PBEsol gives Vac(Co)^× in CoMnNi6 (P4/mmm) (32-atom host supercell, chemical potentials taken from the elemental phases) a formation enthalpy of 1.46 eV.

r2SCAN gives vanadium incorporated on the W sublattice in S3W (Pm-3m) (substituted fraction x = 1/8) (remark: doubtful) a ΔE_sub of -0.29 eV.

PBE gives Hg(In) (site 2 of 2) in ordered In0.5Ga0.25Al0.25Sb (P3m1) (substituted fraction x = 1/8) a unit cell dimension a of 4.516 Å, a lattice constant c of 15.01 Å, a ⟨d⟩ from the doped site to its 4 NNs of 2.802 Å and a change in average atomic volume of -0.439 %.

PBE gives Al(Ge) (next to 1 Mo, 5 Si and 4 W) in Ge2MoSi4W2 (Cm) (substituted fraction x = 1/6) a N(E) within ~0.4 eV of EF of 0.192 states/eV per atom.

PBEsol predicts that the (100) surface of LiFeAs (P4/nmm) (7.6 Å film) has a N(E) within ~0.2 eV of EF of 0.710 states/eV per atom, a spin polarization near the Fermi level of -30.81 % and a maximum local spin moment of 2.123 μB.

HSE06@PBE predicts that As2Ga3Sb(010) surface (Cc) (d_slab = 7.1 Å) has a calculated minimum vertical band gap of 1.546 eV.

LDA predicts that Si substituting for As in CuAu-ordered GaAlAs2 (P-4m2) (1 in 16) has a calculated largest energy gap near the Fermi level of 0.876 eV and a calculated electronic gap between occupied and empty levels of 0.000 eV.

PBE+D3(BJ) predicts that the (001) surface of GeO2 (I41/amd) (11.4 Å film) (remark: doubtful: it includes the strain energy of another functional's geometry) has a surface energy γ of 1.93 J/m^2.

PBE gives Ge4ScTa(110) surface (F222) (d_slab = 8.9 Å) an average nearest-neighbor distance ⟨dNN⟩ of 2.624 Å, a height difference between the highest and lowest nuclei in the film of 8.134 Å and a shortest interatomic distance of 2.578 Å.

PBEsol predicts that a (100)-oriented film of ordered NiGe0.5Si0.5 (roughly 9 angstroms thick) has a N(E) within ~0.2 eV of EF of 0.376 states/eV per atom.

r2SCAN gives ordered Sn0.5Si0.25Ge0.25O2 (Immm) an electron effective mass of 0.25 mₑ.

WC gives AsC2NbTa2 (Pm) a N(E) within ~0.4 eV of EF of 0.532 states/eV per atom.

PBE predicts that Mg(In) in GaInO6Zn3 (R3m) (substituted fraction x = 1/4) (remark: doubtful) has a total magnetic moment per cell of 0.366 μB and a maximum local spin moment of 0.031 μB.

r2SCAN+rVV10 gives a 2D form of AsGaP2Se6 (R3) (layer count 1) an electron affinity (EA) of 4.30 eV.

PBE0@PBE gives ordered Ga0.5Al0.5P(11-20) surface (P3m1) (d_slab = 7.8 Å) a VBM depth below vacuum of 6.50 eV.

PBE gives Li(Zn)^× in Li3O6SbZn2 (C2/m) (supercell of 36 atoms) a mean radial shift ⟨Δr⟩ of the defect's first neighbours (negative if inward) of 0.030 Å and a maximum atomic displacement in the host lattice of 0.164 Å.